GexPb1−xSe (x = 0.75) [Pnma], random substitutional alloy
functional: HSE06 hybrid DFT
calculated band gap: 1.4 eV

monoclinic Ti2Ir2BiAs [Pm]
functional: r2SCAN meta-GGA
calculated band gap: 0.8 eV

Sr2Cu0.5Pd0.5O3 [Immm], random substitutional alloy
functional: HSE06 hybrid DFT
calculated band gap: 2.5 eV

ZnSn0.75Si0.25As2 [I-42d], random alloy
functional: HSE06 hybrid DFT
calculated band gap: 1.0 eV

GdGaxSc1−xO3 (x = 0.625) [Pnma], random substitutional alloy
functional: HSE06 hybrid DFT
calculated band gap: 6.1 eV

Ca4Ni3C5 [C2/m]
functional: r2SCAN meta-GGA
calculated band gap: 0.0 eV

SnxPt1−xSe2 (x = 0.857) [P-3m1], random substitutional alloy
functional: HSE06 hybrid DFT
calculated band gap: 1.4 eV

(ScxIn1−x)2Ge2O7 (x = 0.9) [C2/m], random substitutional alloy
functional: HSE06 hybrid DFT
calculated band gap: 5.8 eV

HgxMg1−xTe (x = 0.486) [F-43m], random substitutional alloy
functional: HSE06 hybrid DFT
calculated band gap: 1.5 eV

Zr0.857Mo0.143S2 [P-3m1], random alloy
functional: HSE06 hybrid DFT
calculated band gap: 0.6 eV

schmitterite (UTeO5)
functional: r2SCAN+rVV10
calculated band gap: 2.3 eV

La0.75Gd1.25O3 [Ia-3], random alloy
functional: HSE06 hybrid DFT
calculated band gap: 5.0 eV